Simulation summary

[TASK] O vacancy with added NH near the interface of SiO2 on the polar faces of 4H-SiC, depth 0.7 Å in a-SiO2 from interface 2, on C-face 4H-SiC (000-1) (remark: one site in one model; shallow levels aren't counted): favoured charge state with the Fermi energy at the 4H-SiC VBM = 1 e, stable charge state at the CBM of 4H-SiC = 0.00 e